First-principles data

G₀W₀@r2SCAN + r2SCAN relaxation energies run on MgAl2O4 spinel (Fd-3m), interstitial Au (remark: a lower state may be missing; spin-orbit coupling matters here, and is left out; less sure for a partly filled d or f shell; an unsure finite-size correction; the host's gap may be too narrow; not converged with the cell's size; not checked against measurements) finished: ε(3+/2+) − E_v = 1.67 eV
HSE06 on r2SCAN geometries run on amorphous oxide with a metal composition of In:Ga:Zn = 3:2:1, O atom (bonded to 2 In and 1 Ga; 3.09 Å from the defect) at an O vacancy holding one H (charge +1; as H on metal; the missing O was bonded to 1 In, 1 Ga and 2 Zn; nearest metals In at 2.0 Å, Zn at 2.1 Å, Zn at 2.3 Å, Ga at 2.5 Å and In at 3.6 Å) (remark: such values missed their lab check; a learned potential made the glass; includes a lasting rearrangement of the glass) finished: ¹⁷O quadrupolar coupling constant C_Q = 3.99 MHz
PBEsol on HSE06 geometries run on zincblende SiGe, Au_Si, an ordered alloy, charge 0, spin 1/2, about Cs symmetry, nucleus: Si with 4 Ge at 2.35 to 2.40 Å, 4.78 Å from the atom with the most spin (remark: not the lowest state that a search found; the ground state is unsure; sensitive to the k-mesh; rough, as it's sensitive to the k-mesh; the isotropic part lacks core polarization) finished: isotropic ²⁹Si hyperfine parameter A_iso = 1.96 MHz, axial component b of the ²⁹Si hyperfine tensor (A∥ = a + 2b) = 0.43 MHz
r2SCAN+rVV10//rev-vdW-DF2 run on elementary step Al(CH3O)I2* → AlI2* + CH3O* on the Al-terminated D0₂₃-ZrAl3(110) slab (remark: the same calculation in rev-vdW-DF2 missed its lab check) finished: activation barrier relative to the adsorbed reactant = 0.83 eV, apparent activation energy relative to the gas-phase reactant = -2.36 eV
HSE run on monoclinic hafnia, (W_Hf–Sn_Hf) defect complex, most stable configuration of each charge state (remark: not checked against measurements) finished: lowest of the three principal elastic dipole components, charge +2, Fermi level pinned to the VBM (positive = lattice dilation) = -12.0 eV, P_2 (principal elastic dipole components ordered P_1 ≤ P_2 ≤ P_3, positive = expansive), q = +2, E_F = E_VBM = -6.1 eV, P_1 in the +2 charge state for E_F = E_v (elastic dipole principal values ordered P_1 ≥ P_2 ≥ P_3, positive for dilatation of the crystal) = 3.8 eV
r2SCAN on r2SCAN+rVV10 geometries run on clean GaN(10-10) slab, F atom (bonded to B; one of 2 alike) of intact adsorbed BF3, adsorbed at an areal density of 1.01/nm² (remark: partly dissociated, with a bond stretched by over 18%) finished: Bader charge on F in the ground state = -0.85 e, final-state partial charge on F from Bader analysis, including the charge of the core hole = -0.01 e, core-hole-induced increase in the adsorbate's Bader electron count (overestimates CT) = 0.15
RPBE on rescaled rev-vdW-DF2 geometries run on C absorbed interstitially just beneath the TiSi(210) surface with Si/Ti termination, axes b < c < a, 1.0 C atoms/nm², most stable site up to 2.15 Å deep (remark: the same calculation in rev-vdW-DF2 missed its lab check on pure metals; a host atom moved far off its site) finished: energy of absorption of carbon with respect to gaseous CH4 minus 2 H2 (negative when exothermic) = 2.40 eV, ΔE vs. C(ads) = -0.17 eV
HSE run on WSe2 (2H, freestanding monolayer, 2% biaxial compression) with Ti in place of one W atom (remark: such values missed their lab check) finished: ε(-/2-) − E_v = 1.62 eV, E_c − ε(-/2-) = 0.53 eV, position of the -1/-2 defect transition level relative to E_vac = -3.78 eV
r2SCAN ΔSCF on HSE06 geometries run on atomistic model 2 of the all-amorphous SiO2-on-InGaZnO4 stack, O atom (bonded to 1 Ga at 1.85 Å, 1 Zn at 2.01 Å and 1 In at 2.13 Å; 3.1 Å from the defect's centre; 4.5 Å into the amorphous InGaZnO4 from the interface) at an O vacancy with added F (charge +1; 1.9 Å into the amorphous InGaZnO4 from the interface) in a stack (remark: atoms' shifts narrowly missed their lab check; one small model of the interface) finished: O 1s core-electron binding energy shift (ΔCEBE), zeroed at the interior average of the amorphous InGaZnO4 film without the defect = 0.14 eV
rev-vdW-DF2 run on AlN(10-10) with OH and H coadsorbed one per site on all first-layer Al and N atoms respectively, band of the bend of OH bonded to Al and Hf (the higher in wavenumber of 2 such; one mode per cell) at the reacting site after the step O-H* + Hf(NMe2)4 → O-Hf(NMe2)3* + HNMe2, cell area 0.9 nm² (remark: the product may have lower forms) finished: vibrational frequency in the harmonic approximation = 1033 1/cm
HISS run on CuAu-type InGaAs2, Ta_Ga, N↑ − N↓ equivalent to 0 μB at q = +2 and 1 μB at q = +1 (remark: such values missed their lab check) finished: vertical emission energy for recombination of a conduction band electron with the defect in charge state +2 = 0.69 eV, vertical hole photoionization energy of the defect in charge state +2 = 0.26 eV
r²SCAN run on a-Ga-Zn-O (cation ratio Ga:Zn = 1:5), O atom (bonded to 1 Ga and 3 Zn; 2.83 Å from the defect) at interstitial H (charge -1; as H on metal; nearest metals Zn at 1.6 Å, Zn at 1.7 Å, Ga at 3.3 Å, Zn at 3.4 Å and Zn at 3.5 Å) (remark: not checked against measurements; a learned potential made the glass; usually not the lowest form at this charge; includes a lasting rearrangement of the glass; without the cell's charged background, about 0.2 eV higher per unit of positive charge; with the core hole its sign may differ) finished: O 1s binding energy shift in the initial-state approximation, relative to the O mean in the pristine film = -0.04 eV, initial-state contribution to the O 1s binding energy shift, referenced to the same atom with no defect present = 0.09 eV
r²SCAN run on ZB gallium(III) arsenide, (H_i–Se_As) defect complex, charge 0, C3v symmetry, atom: the defect's H, with 1 Ga as neighbours finished: Einstein frequency along the stiffest axis (all other atoms fixed) = 1710 1/cm, single-atom vibrational frequency along the axis of intermediate stiffness with all other atoms frozen = 750 1/cm, ν̃_E (softest axis, all other atoms fixed) = 748 1/cm
r2SCAN+rVV10 run on Ge(110) terminated with 1 ML H (one per top Ge atom) and carrying an extra 1.5 H/nm², removal of one surface atom as GeH2(g), 1.36 nm² surface cell (remark: not checked against measurements; a rebuilt layer, which a real surface needn't reach; an upper bound) finished: removal energy of the most easily removed site found, with surface species providing any ligands = 4.15 eV
r2SCAN+rVV10 run on α-cristobalite SiO2(101) with a single-silanol surface concentration of 4.9 × 10¹⁴ cm⁻², reaction O-GeH3* + H2O → O-GeH2(OH)* + H2 (co-reactant's ligand exchange; following O-H* + Ge2H6 → O-GeH3* + GeH4; the grafted Ge is bonded to one O of the surface; GeH3 = germyl), 1.63 nm² supercell finished: pre-reaction HOMO level of the slab relative to E_vac = -7.93 eV, energy of the slab's lowest unoccupied state relative to the vacuum level before reaction = -1.46 eV, Δμ_z per cell at the TS relative to the surface before reaction (z along the outward normal) = -0.06 e Å
r2SCAN+rVV10 on rev-vdW-DF2 geometries run on bare wurtzite ZnO(10-10), ordered monolayer of the thiol C7H8S (R-SH → RS* + H*, R = benzyl, H* on a surface anion), 2.98 molecules per nm², 1 per cell (remark: not checked against measurements) finished: grafting energy per molecule from the vapour onto the ungrafted surface (favourable when negative) = -2.49 eV
r²SCAN run on β-gallium(III) oxide, (Fe_Ga–Be_Ga) defect complex, most stable configuration of each charge state (remark: not checked against measurements) finished: relaxation volume for q = -1, E_F at the VBM = -5.2 Å3, relaxation volume in charge state -1 with the Fermi level at the conduction band minimum = -12.5 Å3
r²SCAN run on amorphous oxide with a metal composition of In:Ga:Zn = 1:2:1, Ga atom (bonded to 5 O; 3.12 Å from the defect) at interstitial H (charge +1; as a hydroxyl; nearest metals Ga at 2.4 Å, Ga at 2.4 Å, Zn at 2.6 Å, Zn at 2.7 Å and In at 2.8 Å) (remark: not checked against measurements; a learned potential made the glass; without the cell's charged background, about 0.2 eV higher per unit of positive charge; with the core hole its sign may differ) finished: Ga 1s binding energy shift in the initial-state approximation, relative to the Ga mean in the pristine film = -0.01 eV, initial-state contribution to the Ga 1s binding energy shift, referenced to the same atom with no defect present = 0.14 eV
RPBE on rescaled rev-vdW-DF2 geometries run on S* on Al-terminated Al3Ta(110), S at 1.4 at./nm², strongest binding site (remark: the same calculation in rev-vdW-DF2 missed its lab check on pure metals) finished: formation energy of adsorbed S from H2S(g) with H2(g) as by-product (negative means exothermic) = -1.53 eV
r2SCAN on HSE06 geometries run on rocksalt magnesia, Zr_Mg, charge 0, spin 1, about D4h symmetry, nucleus: O with 5 Mg at 2.02 to 2.14 Å and 1 Zr at 2.21 Å, 2.21 Å from the atom with the most spin, mean of 4 alike finished: ¹⁷O quadrupole coupling constant = -1.10 MHz, spin-up minus spin-down electron count in the atom's Voronoi cell = 0.067 electrons
r²SCAN run on Ga3AlP4 (P-43m, cubic), Ru_Al, alloy with ordered site occupancies (remark: this charge state isn't settled) finished: d_min(Ru–P), q = -1 = 2.30 Å, off-center displacement of Ru (charge state -1) = 0.01 Å
rev-vdW-DF2 run on I adatom on the Ir(111) surface with an initial F areal density of 13.6 nm⁻², surface cell area 1.03 nm² finished: adsorbate net charge from Bader charge analysis = 0.62 e, work function shift upon adsorption = -0.94 eV, highest-frequency harmonic mode of the adsorbate = 139 1/cm
transition-state theory with Eckart tunneling on ωB97M-V//ωB97X-D3(BJ) run on reaction PtCl2(CO)2(g) + SiHCl3(g) → Pt(SiCl3)Cl(CO)2(g) + HCl(g) (remark: not checked against measurements; a lower saddle may exist) finished: log10 k at 100 °C (high-pressure limit, k in cm³ molecule⁻¹ s⁻¹) = -32.6, log10 k at 200 °C (high-pressure limit, k in cm³ molecule⁻¹ s⁻¹) = -29.0, log10 k at 300 °C (high-pressure limit, k in cm³ molecule⁻¹ s⁻¹) = -26.6, log10 k at 400 °C (high-pressure limit, k in cm³ molecule⁻¹ s⁻¹) = -24.9
PBEsol ΔSCF on HSE06 geometries run on Al2O3/4H-SiC(0001) interface, O atom (bonded to 3 Al at 1.77 to 1.86 Å; 3.1 Å from the defect's centre; 3.0 Å into the amorphous Al2O3 from the interface at the Si face (0001) of 4H-SiC) at an O vacancy (charge +2; 2.9 Å into the amorphous Al2O3 from the interface at the Si face (0001) of 4H-SiC) in a stack (remark: atoms' shifts narrowly missed their lab check; one small model of the interface; includes a wider rearrangement of the stack; atoms move off their sites) finished: defect-induced shift in the O 1s binding energy of the same atom = 1.92 eV, O 1s initial-state shift referenced to the same atom without the defect = 1.63 eV, final-state contribution to the O 1s core-level shift relative to the same atom without the defect = 0.29 eV